{"compound": "Cd₂ZnTe₃", "space_group": "P3m1", "method": "DFT (PBE)", "C33 [GPa]": 68.55, "C44 [GPa]": 13.38, "isotropic Poisson ratio (VRH)": 0.320, "speed of sound (shear waves, polycrystal) [km s⁻¹]": 1.668, "θD from elastic constants [K]": 171.7}
{"compound": "ScGaO3", "space_group": "R32", "method": "DFT (PBE)", "C33 [GPa]": 271.3, "C44 [GPa]": 69.01, "isotropic Poisson ratio (VRH)": 0.315, "longitudinal sound speed in the polycrystalline material [km s⁻¹]": 7.652, "speed of sound (shear waves, polycrystal) [km s⁻¹]": 3.978, "θD from elastic constants [K]": 594.9}